PdPt [C2/m] / MS-PBEl / volume per atom: 14.8 Å³/atom
ordered In0.8Ga0.2Sb [R3m] / PET-MAD-S 1.6 (machine-learned potential) / volume per atom: 33.8 Å³/atom